Relaxed structures from a DFT study of a Ga vacancy near the interface of SiO2 on the polar faces of Al0.25Ga0.75N

They can include metastable forms and reference structures, such as a clean host or a free molecule. Learned potentials proposed many of the starting structures, and made any amorphous part.

A periodic cell (Al20Ga58H6N75O73Si33, charge +1), relaxed in r2SCAN:
265
Lattice="11.4786 0 0 -0.4415 11.4701 0 0.8757 -0.6175 24.9292" pbc="T T T"
N 8.505 7.174 0.487
N 2.299 8.839 0.457
N 4.636 11.065 0.575
N 9.41 4.163 0.697
N 6.252 4.896 0.744
N 3.293 5.721 0.728
N 0.164 6.45 0.727
N 5.431 7.934 0.684
N 7.801 10.325 0.846
N 1.886 0.412 0.875
N 10.379 1.13 0.936
N 7.235 1.911 0.861
N 4.14 2.703 0.945
N 1.034 3.399 0.856
N 10.762 9.56 0.866
Ga 4.101 9.305 1.197
Ga 6.806 0.09 1.328
Ga 3.756 0.853 1.289
Ga 8.037 5.414 1.263
Ga 1.922 7.034 1.281
Ga 10.293 7.711 1.251
Ga 7.235 8.513 1.298
Al 1.057 10.065 1.297
Ga 9.023 2.396 1.404
Ga 2.79 3.974 1.422
Ga 11.158 4.705 1.358
Al 5.025 6.169 1.363
Al 9.497 10.855 1.448
Al 0.599 1.658 1.455
Ga 5.918 3.175 1.494
N 10.274 7.726 3.245
N 4.117 9.238 3.208
N 1.107 9.984 3.228
N 6.79 0.106 3.285
N 3.737 0.864 3.273
N 0.635 1.651 3.321
N 8.989 2.419 3.35
N 11.18 4.705 3.309
N 8.043 5.472 3.26
N 5.011 6.212 3.258
N 1.977 7.02 3.288
N 7.175 8.49 3.257
N 9.462 10.797 3.328
N 5.92 3.216 3.408
N 2.815 3.996 3.358
Al 5.429 7.978 3.81
Ga 1.963 0.342 3.861
Ga 10.333 1.137 3.926
Ga 4.136 2.66 3.937
Ga 1.041 3.439 3.942
Ga 9.393 4.226 3.936
Al 6.329 4.985 3.924
Al 3.275 5.742 3.897
Ga 0.159 6.496 3.908
Ga 8.519 7.235 3.94
Al 2.406 8.77 3.878
Ga 10.785 9.495 3.894
Ga 7.666 10.288 3.894
Ga 4.592 11.039 3.885
Ga 7.224 1.892 3.956
N 5.407 7.992 5.703
N 1.957 0.35 5.815
N 6.331 4.986 5.818
N 3.244 5.741 5.804
N 2.457 8.755 5.842
N 10.329 1.123 5.867
N 7.211 1.873 5.892
N 4.128 2.651 5.885
N 1.006 3.439 5.877
N 9.445 4.242 5.876
N 0.182 6.477 5.912
N 8.507 7.287 5.936
N 10.784 9.501 5.87
N 7.619 10.335 5.86
N 4.628 11.031 5.862
Al 11.186 4.687 6.437
Al 1.962 6.981 6.382
Ga 7.111 8.539 6.434
Al 4.232 9.266 6.376
Ga 1.089 10.044 6.41
Ga 9.424 10.795 6.418
Al 6.785 0.139 6.47
Ga 3.722 0.844 6.459
Ga 0.627 1.62 6.465
Ga 8.996 2.429 6.457
Ga 5.911 3.206 6.491
Ga 2.789 3.947 6.45
Ga 5.019 6.236 6.49
Ga 8.073 5.48 6.616
Ga 10.272 7.75 6.607
N 11.21 4.619 8.321
N 2.037 6.921 8.286
N 6.455 8.875 8.306
N 4.766 9.273 8.275
N 6.799 0.241 8.374
N 3.71 0.855 8.43
N 0.665 1.531 8.422
N 9.021 2.391 8.378
N 2.805 3.876 8.4
N 1.157 10.127 8.395
N 9.397 10.757 8.371
N 5.844 3.215 8.45
N 8.006 5.352 8.491
N 5.054 6.177 8.521
N 10.457 7.817 8.604
Ga 0.224 6.369 8.845
Al 4.13 2.651 8.944
Ga 10.306 1.106 8.97
Ga 7.245 1.99 9.024
Ga 1.029 3.346 9.041
Ga 9.398 4.21 9.003
Ga 2.149 8.652 8.974
Ga 10.819 9.65 8.997
Ga 7.588 10.364 8.993
Ga 4.66 11.111 9.038
Al 2.011 0.38 9.065
Al 6.364 4.917 9.131
Ga 3.3 5.605 9.065
Al 5.38 7.802 9.332
Ga 10.206 7.67 10.705
N 4.078 2.689 10.785
N 0.194 6.415 10.799
N 2.363 8.64 10.845
N 10.302 1.066 10.881
N 9.446 4.069 10.922
N 7.679 10.243 10.911
N 2.005 0.35 11.012
N 7.269 1.91 10.989
N 0.984 3.262 10.997
N 4.549 10.993 11.026
N 6.298 4.892 11.122
N 3.199 5.678 11.057
N 10.826 9.534 11.064
N 5.316 8.012 11.232
Al 1.872 6.896 11.262
Ga 6.806 0.118 11.54
Ga 11.188 4.631 11.518
Ga 9.427 10.787 11.543
Ga 3.816 0.976 11.552
Al 0.549 1.49 11.573
Al 9.042 2.341 11.566
Ga 5.811 3.044 11.588
N 8.564 7.214 11.571
Ga 1.168 10.029 11.617
Ga 2.737 3.832 11.675
Ga 8.132 5.272 11.689
Al 3.933 9.322 11.674
Ga 7.147 8.569 11.755
Ga 4.964 6.123 11.884
H 8.847 7.301 12.559
O 5.037 1.923 13.034
O 2.633 9.722 13.085
O 11.729 0.848 13.179
O 9.376 2.11 13.25
H 2.779 3.746 13.194
O 11.344 5.212 13.224
O 6.977 -0.011 13.309
O 8.645 5.018 13.407
O 7.444 8.944 13.517
O 4.992 5.966 13.694
O 9.082 11.007 13.789
Si 10.324 1.039 13.979
Si 7.48 10.442 14.1
Si 10.048 5.202 14.174
O 3.281 7.688 14.549
Si 5.184 2.264 14.644
O 6.369 3.395 14.731
Si 2.993 9.266 14.672
O 4.375 10.061 14.855
Si 4.112 6.348 14.993
O 9.968 6.617 15.012
O 3.722 2.743 15.126
O 10.232 4.057 15.28
O 2.946 5.246 15.27
O 10.649 1.458 15.498
O 5.564 1.02 15.583
O 6.87 10.505 15.606
O 1.173 3.203 15.718
Si 2.689 3.75 15.85
O 7.695 5.628 15.833
O 1.893 9.52 15.816
Si 5.312 10.918 15.871
Si 11.086 2.944 16.044
Si 7.099 4.098 16.016
Si 8.893 6.706 16.216
O 4.989 6.618 16.361
O 8.616 8.305 16.474
O 10.934 9.633 16.621
O 8.14 3.056 16.685
O 5.899 4.292 17.093
Si 0.972 9.379 17.169
Si 9.478 9.404 17.323
O 4.759 10.543 17.331
O 3.011 3.771 17.408
O 10.611 3.028 17.597
O 8.656 10.781 17.583
Si 5.572 5.775 17.664
O 9.447 6.191 17.652
O 1.084 7.921 17.907
Si 9.038 2.978 18.049
O 1.435 10.528 18.233
O 6.916 6.302 18.448
O 8.79 1.606 18.841
Si 3.134 4.6 18.77
O 4.398 5.622 18.752
O 9.86 8.912 18.822
Si 8.454 0.038 18.909
Si 8.432 5.804 18.866
Si 4.891 10.994 18.888
O 8.567 4.193 19.023
O 1.823 5.528 18.964
O 6.883 -0.141 19.059
O 4.492 0.895 19.124
Si 1.385 7.054 19.276
Si 1.672 -0.384 19.763
O 3.378 3.425 19.836
O 4.429 9.723 19.796
O 2.099 1.161 19.971
O 2.613 7.788 20.021
Si 3.578 1.845 20.092
O 8.913 6.515 20.227
Si 9.93 9.846 20.161
O 8.634 10.793 20.226
O 11.168 10.874 20.157
O 11.574 6.896 20.261
Si 3.255 9.093 20.726
O 2.113 10.236 20.815
Si 10.177 7.132 21.034
O 10.02 8.725 21.302
O 4.331 1.883 21.517
O 5.811 -0.253 22.066
O 3.639 8.661 22.25
O 10.089 6.453 22.533
Si 5.26 1.153 22.593
O 6.16 8.634 23.147
O 5.351 4.177 23.25
O 11.485 4.287 23.294
O 2.755 4.707 23.349
O 1.545 7.318 23.255
O 6.457 1.934 23.367
O 10.211 1.917 23.398
O 8.791 4.107 23.386
O 7.405 6.25 23.394
O 1.565 0.888 23.511
O 4.688 6.608 23.543
Ga 6.039 10.373 23.506
O 8.225 -0.566 23.568
O 8.748 8.325 23.574
Si 2.693 8.382 23.558
O 10.362 10.344 23.616
O 4.152 0.628 23.741
Ga 7.029 3.717 23.723
Ga 1.195 5.577 23.693
Si 8.965 6.736 23.669
O 1.998 9.863 23.681
Si 10.219 3.464 23.806
Si 6.159 7.236 23.832
Ga 11.296 0.59 23.88
Si 4.206 5.077 23.852
Si 2.727 -0.059 24.041
Si 8.889 9.853 23.998
H 8.078 1.272 24.764
H 1.931 2.776 24.759
H 11.585 9.032 24.773
H 5.112 2.136 24.86

A periodic cell (Al20Ga58H6N75O73Si33, charge +2, net moment 1 μB), relaxed in r2SCAN:
265
Lattice="11.4786 0 0 -0.4415 11.4701 0 0.8757 -0.6175 24.9292" pbc="T T T"
N 8.502 7.153 0.48
N 2.303 8.818 0.456
N 4.632 11.044 0.58
N 9.416 4.137 0.692
N 3.292 5.702 0.729
N 0.162 6.43 0.715
N 5.43 7.92 0.68
N 6.247 4.878 0.755
N 7.798 10.297 0.85
N 1.895 0.395 0.877
N 10.386 1.105 0.931
N 7.235 1.882 0.861
N 1.044 3.381 0.857
N 10.762 9.536 0.855
N 4.139 2.681 0.955
Ga 8.041 5.39 1.235
Ga 10.292 7.689 1.233
Ga 4.1 9.284 1.198
Ga 6.803 0.059 1.324
Ga 3.759 0.831 1.295
Ga 11.164 4.686 1.339
Ga 1.919 7.017 1.266
Ga 7.231 8.488 1.297
Al 1.057 10.046 1.278
Al 0.605 1.639 1.443
Ga 9.027 2.366 1.381
Ga 2.796 3.959 1.427
Al 5.02 6.165 1.356
Al 9.499 10.829 1.434
Ga 5.92 3.146 1.481
N 8.049 5.439 3.242
N 10.272 7.702 3.236
N 4.115 9.218 3.219
N 1.102 9.969 3.213
N 6.789 0.067 3.29
N 3.744 0.848 3.295
N 0.644 1.634 3.314
N 8.994 2.381 3.334
N 11.185 4.682 3.3
N 5.002 6.218 3.258
N 1.968 7.002 3.275
N 7.175 8.459 3.272
N 9.463 10.768 3.318
N 5.926 3.185 3.406
N 2.826 3.981 3.376
Al 5.427 7.979 3.846
Ga 1.963 0.317 3.853
Ga 10.347 1.103 3.9
Ga 7.235 1.848 3.93
Ga 4.145 2.644 3.939
Ga 1.042 3.42 3.931
Ga 9.401 4.185 3.892
Al 6.315 4.976 3.853
Al 3.269 5.743 3.889
Ga 0.16 6.477 3.891
Ga 8.525 7.199 3.913
Al 2.393 8.752 3.87
Ga 10.789 9.471 3.881
Ga 7.675 10.257 3.894
Ga 4.59 11.006 3.897
N 6.292 4.995 5.737
N 1.964 0.334 5.813
N 10.359 1.084 5.843
N 3.238 5.756 5.806
N 5.412 8.022 5.776
N 2.42 8.738 5.808
N 7.228 1.823 5.88
N 4.161 2.659 5.94
N 1.01 3.432 5.877
N 9.444 4.181 5.85
N 0.172 6.452 5.902
N 8.519 7.198 5.938
N 10.778 9.467 5.86
N 7.637 10.297 5.87
N 4.622 11.004 5.887
Ga 3.725 0.828 6.442
Ga 9.026 2.354 6.428
Ga 5.977 3.213 6.39
Ga 2.787 3.969 6.419
Al 11.175 4.677 6.414
Ga 8.036 5.382 6.447
Al 1.936 6.988 6.394
Al 4.15 9.258 6.443
Ga 1.077 10.025 6.426
Ga 9.444 10.768 6.421
Al 6.786 0.085 6.466
Ga 0.643 1.606 6.452
Ga 5.009 6.25 6.476
Ga 7.176 8.496 6.463
Ga 10.276 7.723 6.599
N 6.494 3.532 8.309
N 11.14 4.642 8.309
N 7.688 4.749 8.306
N 1.977 6.966 8.298
N 6.778 0.15 8.385
N 3.7 0.881 8.42
N 0.709 1.561 8.414
N 9.108 2.27 8.355
N 2.778 3.956 8.381
N 6.938 8.659 8.404
N 4.174 9.264 8.379
N 1.125 10.119 8.404
N 9.462 10.754 8.371
N 5.027 6.288 8.529
N 10.364 7.785 8.611
Ga 0.2 6.408 8.85
Ga 2.378 8.759 8.927
Ga 10.395 1.044 8.99
Ga 7.36 1.898 9.028
Al 3.85 2.616 8.976
Ga 0.977 3.38 9.031
Ga 9.41 4.047 8.993
Ga 10.846 9.604 9.001
Ga 7.703 10.32 9.018
Ga 4.594 11.059 9.047
Al 1.988 0.352 9.062
Ga 3.251 5.71 9.053
Al 5.345 8.03 9.208
Al 6.199 5.095 9.318
N 4.13 2.746 10.738
N 0.178 6.435 10.804
Ga 10.212 7.704 10.768
N 10.327 1.087 10.896
N 9.418 4.101 10.898
N 2.352 8.684 10.867
N 7.706 10.288 10.935
N 2.021 0.39 11.011
N 7.282 1.931 10.976
N 0.988 3.302 10.981
N 3.185 5.73 11.047
N 4.551 11.034 11.036
N 10.826 9.555 11.086
N 6.276 4.958 11.189
Al 1.853 6.963 11.235
N 5.311 8.087 11.185
Ga 6.81 0.129 11.537
Ga 11.18 4.665 11.512
Ga 3.833 1.014 11.568
Al 0.57 1.521 11.588
Al 9.058 2.354 11.575
Ga 5.84 3.071 11.599
N 8.546 7.237 11.591
Ga 1.177 10.049 11.622
Ga 9.445 10.812 11.601
Ga 2.738 3.903 11.657
Ga 8.132 5.302 11.74
Ga 7.129 8.614 11.749
Al 3.914 9.364 11.692
Ga 4.924 6.241 11.899
H 8.808 7.338 12.584
O 5.022 1.971 13.007
O 2.638 9.798 13.106
O 11.754 0.896 13.196
H 2.833 3.706 13.161
O 11.332 5.201 13.224
O 6.996 0.054 13.307
O 9.4 2.149 13.253
O 8.647 4.98 13.423
O 7.438 8.993 13.51
O 4.97 6.032 13.695
O 9.099 11.044 13.767
Si 10.345 1.077 13.99
Si 7.482 10.489 14.098
Si 10.049 5.204 14.193
O 3.235 7.719 14.549
Si 5.17 2.294 14.638
O 6.361 3.417 14.715
Si 2.989 9.306 14.685
O 4.402 10.05 14.861
Si 4.08 6.39 15.001
O 9.951 6.635 14.993
O 3.705 2.774 15.1
O 10.239 4.08 15.31
O 2.93 5.266 15.257
O 10.648 1.48 15.514
O 5.537 1.034 15.553
O 6.883 10.559 15.603
O 1.17 3.22 15.74
O 7.684 5.656 15.815
O 1.903 9.574 15.836
Si 2.685 3.775 15.857
Si 5.315 10.94 15.872
Si 7.09 4.126 16.008
Si 11.087 2.961 16.075
Si 8.885 6.73 16.211
O 4.959 6.652 16.364
O 8.622 8.33 16.472
O 10.937 9.66 16.625
O 8.127 3.083 16.679
O 5.881 4.325 17.071
Si 0.973 9.406 17.182
Si 9.483 9.427 17.33
O 4.767 10.575 17.331
O 3.032 3.794 17.406
O 10.595 3.04 17.618
O 9.437 6.202 17.641
O 8.652 10.797 17.591
Si 5.557 5.803 17.66
O 1.084 7.937 17.9
Si 9.015 2.995 18.053
O 1.429 10.543 18.259
O 6.908 6.33 18.43
O 8.763 1.624 18.84
Si 3.137 4.616 18.777
O 4.398 5.64 18.762
O 9.868 8.933 18.827
Si 5.331 -0.464 18.896
Si 8.449 0.051 18.919
Si 8.418 5.824 18.858
O 8.541 4.213 19.02
O 1.822 5.541 18.956
O 6.88 -0.139 19.081
O 4.488 0.905 19.134
Si 1.377 7.066 19.269
Si 1.674 -0.37 19.789
O 3.378 3.438 19.84
O 4.423 9.726 19.788
O 2.097 1.177 19.993
O 2.597 7.803 20.024
Si 3.577 1.858 20.103
O 8.899 6.533 20.218
O 11.563 6.903 20.248
Si 9.931 9.859 20.173
O 8.64 10.813 20.234
O 11.174 10.881 20.195
Si 3.254 9.101 20.726
O 2.126 10.256 20.838
Si 10.169 7.138 21.025
O 10.009 8.729 21.307
O 4.337 1.894 21.526
O 5.813 -0.256 22.061
O 3.645 8.656 22.248
O 10.084 6.443 22.521
Si 5.263 1.148 22.593
O 6.155 8.619 23.143
O 5.352 4.162 23.249
O 1.553 7.299 23.249
O 11.485 4.268 23.286
O 6.459 1.919 23.382
O 10.208 1.894 23.397
O 8.793 4.096 23.399
O 2.754 4.681 23.352
O 7.398 6.228 23.391
O 1.569 0.87 23.515
O 4.681 6.593 23.545
Ga 6.033 10.358 23.495
O 8.219 -0.583 23.581
O 8.736 8.303 23.575
Si 2.701 8.364 23.551
O 10.358 10.319 23.625
O 4.158 0.613 23.742
Ga 7.029 3.703 23.718
Ga 1.195 5.559 23.675
Si 8.96 6.715 23.657
O 1.999 9.842 23.694
Si 10.222 3.442 23.797
Si 4.205 5.058 23.848
Si 6.156 7.22 23.825
Ga 11.299 0.566 23.867
Si 2.735 -0.077 24.038
Si 8.882 9.83 23.999
H 8.07 1.239 24.763
H 1.951 2.761 24.759
H 11.584 9.007 24.762
H 5.104 2.111 24.869

A periodic cell (Al20Ga58H6N75O73Si33, charge +2, net moment 1 μB), relaxed in r2SCAN:
265
Lattice="11.4786 0 0 -0.4415 11.4701 0 0.8757 -0.6175 24.9292" pbc="T T T"
N 8.504 7.169 0.488
N 2.3 8.836 0.458
N 4.635 11.061 0.572
N 9.411 4.16 0.703
N 6.251 4.894 0.749
N 3.292 5.72 0.729
N 0.164 6.449 0.726
N 5.43 7.932 0.683
N 7.8 10.32 0.848
N 1.887 0.41 0.876
N 10.381 1.126 0.937
N 7.235 1.908 0.861
N 4.139 2.701 0.945
N 1.036 3.397 0.856
N 10.762 9.556 0.866
Ga 10.293 7.708 1.24
Ga 4.1 9.303 1.189
Ga 6.804 0.086 1.317
Ga 3.756 0.85 1.278
Ga 11.162 4.704 1.348
Ga 8.036 5.41 1.252
Ga 1.923 7.034 1.273
Ga 7.234 8.511 1.288
Al 1.057 10.063 1.288
Al 0.6 1.655 1.449
Ga 9.024 2.39 1.394
Ga 2.791 3.974 1.417
Al 5.024 6.169 1.356
Al 9.498 10.851 1.441
Ga 5.917 3.17 1.487
N 10.275 7.724 3.245
N 4.117 9.236 3.208
N 1.106 9.982 3.226
N 6.79 0.103 3.282
N 3.737 0.862 3.271
N 0.636 1.649 3.32
N 8.989 2.413 3.348
N 11.184 4.703 3.308
N 8.044 5.468 3.266
N 5.009 6.211 3.258
N 1.976 7.019 3.29
N 7.174 8.488 3.257
N 9.463 10.794 3.327
N 5.918 3.212 3.408
N 2.817 3.995 3.36
Al 5.428 7.978 3.803
Ga 1.964 0.339 3.853
Ga 10.337 1.132 3.915
Ga 7.223 1.886 3.943
Ga 4.133 2.656 3.927
Ga 1.044 3.436 3.934
Ga 9.4 4.217 3.91
Al 6.323 4.982 3.902
Al 3.274 5.743 3.89
Ga 0.162 6.496 3.896
Ga 8.52 7.239 3.917
Al 2.406 8.77 3.872
Ga 10.788 9.495 3.885
Ga 7.666 10.288 3.883
Ga 4.591 11.037 3.876
N 5.407 7.991 5.703
N 1.956 0.348 5.815
N 6.326 4.982 5.812
N 3.247 5.742 5.807
N 2.456 8.756 5.843
N 10.331 1.12 5.865
N 7.212 1.871 5.888
N 4.128 2.65 5.885
N 1.008 3.438 5.877
N 9.452 4.234 5.869
N 0.182 6.477 5.912
N 8.507 7.288 5.945
N 10.782 9.499 5.869
N 7.62 10.334 5.857
N 4.629 11.03 5.86
Ga 8.997 2.414 6.436
Ga 2.791 3.948 6.443
Al 11.197 4.69 6.425
Al 1.963 6.986 6.378
Ga 7.103 8.55 6.428
Al 4.228 9.269 6.369
Ga 1.087 10.043 6.409
Ga 9.424 10.792 6.412
Al 6.783 0.135 6.464
Ga 3.72 0.839 6.452
Ga 0.63 1.618 6.459
Ga 5.908 3.195 6.47
Ga 8.081 5.476 6.486
Ga 5.014 6.243 6.483
Ga 10.285 7.753 6.598
N 11.221 4.627 8.318
N 2.03 6.929 8.287
N 6.455 8.873 8.311
N 4.766 9.278 8.273
N 6.798 0.243 8.373
N 3.711 0.858 8.428
N 0.666 1.536 8.421
N 9.014 2.394 8.37
N 5.867 3.228 8.443
N 2.814 3.884 8.397
N 7.978 5.203 8.413
N 1.14 10.122 8.399
N 9.393 10.759 8.369
N 5.056 6.191 8.534
N 10.416 7.797 8.612
Al 4.132 2.651 8.94
Ga 0.222 6.383 8.856
Ga 10.315 1.095 8.972
Ga 7.245 1.977 9.036
Ga 1.048 3.343 9.042
Ga 9.479 4.147 9.022
Ga 2.142 8.659 8.986
Ga 10.801 9.639 9.006
Ga 7.588 10.366 8.997
Ga 4.658 11.113 9.041
Al 2.009 0.378 9.065
Ga 3.285 5.617 9.069
Al 6.275 4.905 9.183
Al 5.353 7.827 9.348
N 4.09 2.699 10.779
N 0.202 6.422 10.808
Ga 10.226 7.685 10.763
N 10.301 1.072 10.879
N 9.449 4.082 10.923
N 2.365 8.648 10.855
N 7.682 10.249 10.913
N 2.009 0.359 11.01
N 7.273 1.918 10.995
N 0.987 3.269 10.996
N 4.55 11.001 11.027
N 6.299 4.902 11.13
N 3.201 5.684 11.06
N 10.826 9.544 11.077
N 5.31 8.023 11.243
Al 1.878 6.905 11.287
Ga 6.806 0.119 11.545
Ga 11.201 4.637 11.535
Ga 3.817 0.985 11.557
Al 0.552 1.493 11.574
Al 9.047 2.341 11.575
Ga 5.812 3.039 11.612
N 8.557 7.212 11.574
Ga 1.172 10.044 11.638
Ga 9.425 10.797 11.574
Ga 2.744 3.836 11.677
Ga 8.131 5.27 11.723
Al 3.929 9.337 11.694
Ga 7.142 8.582 11.762
Ga 4.956 6.14 11.903
H 8.821 7.298 12.569
O 5.035 1.927 13.035
O 2.626 9.743 13.091
O 11.733 0.839 13.173
H 2.787 3.74 13.194
O 11.346 5.226 13.231
O 6.982 -0.006 13.31
O 9.394 2.12 13.252
O 8.654 4.995 13.418
O 7.453 8.949 13.518
O 4.998 5.96 13.701
O 9.086 11.013 13.77
Si 10.336 1.043 13.985
Si 7.48 10.446 14.107
Si 10.056 5.203 14.193
O 3.28 7.689 14.517
Si 5.183 2.269 14.653
O 6.372 3.396 14.726
Si 2.994 9.268 14.679
O 4.382 10.054 14.85
Si 4.105 6.351 14.996
O 9.962 6.623 15.011
O 3.721 2.751 15.123
O 10.244 4.055 15.287
O 2.939 5.249 15.26
O 10.658 1.456 15.501
O 5.561 1.017 15.578
O 6.871 10.51 15.608
O 1.177 3.199 15.724
O 7.692 5.638 15.823
O 1.9 9.514 15.824
Si 2.69 3.755 15.856
Si 5.309 10.917 15.876
Si 7.098 4.108 16.015
Si 11.093 2.941 16.058
Si 8.888 6.715 16.22
O 4.976 6.63 16.361
O 8.617 8.315 16.473
O 10.938 9.634 16.62
O 8.14 3.068 16.683
O 5.89 4.305 17.081
Si 0.973 9.377 17.178
Si 9.483 9.41 17.326
O 4.752 10.543 17.33
O 3.017 3.784 17.409
O 10.607 3.026 17.604
O 8.661 10.787 17.581
Si 5.565 5.785 17.665
O 9.443 6.194 17.651
O 1.084 7.917 17.909
Si 9.031 2.982 18.053
O 1.435 10.526 18.241
O 6.914 6.309 18.44
O 8.778 1.611 18.84
Si 3.136 4.605 18.778
O 4.397 5.63 18.756
O 9.864 8.917 18.824
Si 8.454 0.04 18.908
Si 8.427 5.809 18.867
Si 4.89 10.992 18.89
O 8.56 4.198 19.024
O 1.822 5.528 18.972
O 6.883 -0.148 19.053
O 4.494 0.894 19.129
Si 1.383 7.054 19.281
Si 1.673 -0.381 19.769
O 3.384 3.427 19.837
O 4.429 9.72 19.795
O 2.098 1.165 19.973
O 2.607 7.792 20.029
Si 3.578 1.846 20.095
O 8.906 6.52 20.228
Si 9.929 9.85 20.165
O 8.635 10.799 20.226
O 11.171 10.873 20.169
O 11.569 6.898 20.262
Si 3.255 9.096 20.727
O 2.119 10.245 20.823
Si 10.172 7.135 21.032
O 10.011 8.727 21.306
O 4.326 1.885 21.523
O 5.815 -0.249 22.059
O 3.641 8.665 22.254
O 10.089 6.451 22.532
Si 5.26 1.153 22.592
O 6.162 8.631 23.144
O 5.351 4.175 23.252
O 11.488 4.28 23.3
O 1.545 7.315 23.256
O 6.456 1.932 23.375
O 10.204 1.912 23.408
O 8.793 4.111 23.397
O 2.754 4.701 23.353
O 7.402 6.243 23.395
O 1.566 0.888 23.515
O 4.685 6.607 23.544
Ga 6.04 10.37 23.493
O 8.226 -0.569 23.575
O 8.745 8.317 23.582
Si 2.693 8.38 23.555
O 10.364 10.337 23.624
O 4.157 0.618 23.744
Ga 7.03 3.715 23.716
Ga 1.195 5.575 23.684
Si 8.963 6.727 23.664
O 1.992 9.858 23.691
Si 10.219 3.461 23.807
Si 4.205 5.075 23.849
Si 6.158 7.233 23.827
Ga 11.297 0.585 23.873
Si 2.728 -0.062 24.038
Si 8.889 9.847 23.998
H 8.076 1.271 24.763
H 1.934 2.773 24.759
H 11.584 9.029 24.772
H 5.113 2.135 24.861
